compound  symmetry  method  remark  result
orthorhombic MgIr6Ga5  Cmmm  DFT-r2SCAN  -  perceptual lightness L* 74; redness (a*) 2; CIELAB yellow-blue coordinate b* 2; C* 3
monoclinic Sr2BiAuO6  C2/m  r²SCAN + spin-orbit coupling  -  SOC-corrected r2SCAN band gap 1.86 eV
orthorhombic strontium metavanadate (SrV2O6)  C222  DFT-r2SCAN  -  ρ 3.65 g/cc
NaLiRuO3  C2/m  DFT-HSE06  -  computed minimum direct band gap 2.23 eV
tetragonal EuInN  P4/nmm  DFT-r2SCAN  -  minimum In–N interatomic distance 2.14 Å; minimum Eu–N interatomic distance 2.38 Å
Zr4Ru2N  Fd-3m  DFT-r2SCAN  metallic, and in good metals electrons carry most of the heat  bulk modulus divided by modulus of rigidity 2.22; speed of sound (longitudinal) 6.04 km/s; S-wave velocity VS 3.21 km/s; average sound velocity 3.58 km/s; θD 416 K; minimum phonon thermal conductivity 1.1 W/(m K)
monoclinic Y6Sb2PTe3  C2/m  r²SCAN+rVV10  -  mean Bader atomic volume of yttrium 16.7 Å³; mean Bader atomic volume of antimony 40.7 Å³; mean Bader atomic volume of phosphorus 33.0 Å³; mean Bader atomic volume of tellurium 41.2 Å³
cubic Fe5Rh3  Im-3m  DFT-r2SCAN  -  magnetic moment on the rhodium atom 1.03 μB
triclinic Ag2HgAuCl6  P1  r²SCAN+rVV10  -  maximum integrated spin magnetization within an atomic sphere 0.41 μB
monoclinic Cu3(TeO3)2I2  C2/m  r²SCAN+rVV10  -  electron m* (∥ b) 0.81 mₑ; conduction-band effective mass at 13° from [101] 2.2 mₑ; conduction-band effective mass at 17° from [10−1] 3.1 mₑ
tetragonal BaCu2CdF8  I422  r²SCAN+U  -  occupation n_5p per Ba atom 5.9; DOS-weighted average of E − E_VBM over occupied Ba 5p states -8.82 eV; occupation n_3d per Cu atom 9.1; DOS-weighted average of E − E_VBM over occupied Cu 3d states -2.35 eV; occupation n_4d per Cd atom 10; DOS-weighted average of E − E_VBM over occupied Cd 4d states -5.08 eV
orthorhombic Au5As3  Amm2  DFT-r2SCAN  -  smallest arsenic–arsenic separation d_min 2.44 Å; minimum Au–As interatomic distance 2.56 Å; smallest gold–gold separation d_min 2.83 Å
monoclinic Cs2CdZn2S4  C2/m  r²SCAN+rVV10 shifted to the HSE06 gap  -  n∞ 2.20; electronic part of the relative permittivity (εel) 4.82; index of refraction at 589 nm 2.29; long-wavelength birefringence 0.060; birefringence at 589 nm 0.073; Abbe number (νd) 18
monoclinic Ni2InSe2S  Cc  DFT-r2SCAN  -  In-site Vzz -4.17 ×10²¹ V/m²; In-site field-gradient asymmetry parameter 0.56; absolute value of the nuclear quadrupole coupling constant of indium 77.8 MHz; highest ν_NQR(In) 12.6 MHz; S-site Vzz 5.51 ×10²¹ V/m²; S-site field-gradient asymmetry parameter 0.23
TlSbTeSe  R3m  r²SCAN+rVV10  -  mh (∥ ab) 0.15 mₑ; hole eff. mass (c direction) 0.11 mₑ
O3-potassium chromium disulfide  -  DFT-r2SCAN  -  300 K effective density of valence-band states NV 3.4e+20 cm⁻³; ΔE to next VB (same spin) 0.00 eV; energy distance to the opposite-spin VBM 0.17 eV